{"formula": "triclinic MnReSb₈", "sg": "P1, triclinic", "xc": "MACE-MPA-0 (machine-learned potential)", "remark": "doubtful: the cell and its end members may not have kept one structure", "mixing energy relative to ReSb₄ and MnSb₄ in the P1̄ structure [meV atom⁻¹]": 7.124}